Task: estimate the HSE06 + spin-orbit coupling result for Sn4SeS3 in Pm.
Answer: Seebeck coefficient S (undoped, DOS scattering, 600 K) -548 uV/K and Seebeck coefficient S (undoped, DOS scattering, 900 K) -301 uV/K

Task: estimate the r2SCAN + spin-orbit coupling result for CuScHfS₄ in Imma, #74 (remark: The undoped crystal's own electrons and holes change the coefficient by 10 μV/K or more up to 10¹⁸ per cm³ at 300 K, up to 10¹⁹ at 600 K and up to 10²⁰ at 900 K, and the second set's often at heavier doping and lower temperature too. Those values, of which some even have their sign reversed, hang on the gap, and on giving electrons and holes the same relaxation time. r2SCAN usually makes a gap too narrow. HSE06 gives these bands a gap of 0.89 eV).
Answer: Seebeck coefficient S (undoped, DOS scattering, 300 K) -314 uV/K, Seebeck coefficient S (undoped, DOS scattering, 600 K) -176 uV/K and Seebeck coefficient S (undoped, DOS scattering, 900 K) -129 uV/K

Task: estimate the r2SCAN + spin-orbit coupling result for InN in F4̄3m, #216 (remark: The undoped crystal's own electrons and holes change the coefficient by 10 μV/K or more up to 10²⁰ per cm³ at 300 K, up to 10²⁰ at 600 K and up to 10²⁰ at 900 K, and the second set's often at heavier doping and lower temperature too. Those values, of which some even have their sign reversed, hang on the gap, and on giving electrons and holes the same relaxation time. r2SCAN can close a real gap. HSE06 gives these bands a gap of 0.48 eV).
Answer: Seebeck coefficient S (undoped, DOS scattering, 300 K) -19 uV/K, Seebeck coefficient S (undoped, DOS scattering, 600 K) -17 uV/K and Seebeck coefficient S (undoped, DOS scattering, 900 K) -16 uV/K

Task: estimate the r2SCAN + spin-orbit coupling result for Cu₃VTe₂S₂ in Cmm2, #35 (remark: The undoped crystal's own electrons and holes change the coefficient by 10 μV/K or more up to 10¹⁸ per cm³ at 600 K and up to 10¹⁹ at 900 K, and the second set's often at heavier doping and lower temperature too. Those values hang on the gap, and on giving electrons and holes the same relaxation time. r2SCAN usually makes a gap too narrow).
Answer: Seebeck coefficient S (undoped, DOS scattering, 600 K) 530 uV/K and Seebeck coefficient S (undoped, DOS scattering, 900 K) 350 uV/K

Task: estimate the r2SCAN + spin-orbit coupling result for WSeS in P3̄m1, #164 (remark: The undoped crystal's own electrons and holes change the coefficient by 10 μV/K or more up to 10¹⁸ per cm³ at 900 K, and the second set's often at heavier doping and lower temperature too. Those values hang on the gap, and on giving electrons and holes the same relaxation time. r2SCAN usually makes a gap too narrow. HSE06 gives these bands a gap of 1.33 eV).
Answer: Seebeck coefficient S (undoped, DOS scattering, 600 K) 398 uV/K and Seebeck coefficient S (undoped, DOS scattering, 900 K) 320 uV/K

Q: What does HSE06 + spin-orbit coupling give for Na₃AlAs₂ in Ibam, #72?
A: The Seebeck coefficient S (undoped, DOS scattering, 900 K) is -860 uV/K.

Task: estimate the r2SCAN + spin-orbit coupling result for bromargyrite (AgBr) (remark: The undoped crystal's own electrons and holes change the coefficient by 10 μV/K or more up to 10¹⁸ per cm³ at 900 K, and the second set's often at heavier doping and lower temperature too. Those values hang on the gap, and on giving electrons and holes the same relaxation time. r2SCAN usually makes a gap too narrow. HSE06 gives these bands a gap of 1.92 eV).
Answer: Seebeck coefficient S (undoped, DOS scattering, 900 K) -654 uV/K

Task: estimate the r2SCAN + spin-orbit coupling result for BiInSe3 in Cmc21 (remark: The undoped crystal's own electrons and holes change the coefficient by 10 μV/K or more up to 10¹⁸ per cm³ at 900 K, and the second set's often at heavier doping and lower temperature too. Those values hang on the gap, and on giving electrons and holes the same relaxation time. r2SCAN usually makes a gap too narrow. HSE06 gives these bands a gap of 1.15 eV).
Answer: Seebeck coefficient S (undoped, DOS scattering, 600 K) -733 uV/K and Seebeck coefficient S (undoped, DOS scattering, 900 K) -485 uV/K